Simulation summary

## amorphous form of InGaZnO$_4$, O atom (neighbours Ga at 1.83 Å (which has 4 O), Zn at 1.90 Å (4 O), In at 2.17 Å (5 O)), defect-free, quenched sample 4
HSE06 ΔSCF on r2SCAN geometries results
remark: not checked against measurements; a learned potential made the glass
O 1s XPS binding energy shift vs. the mean over O atoms in the defect-free film: 0.21 eV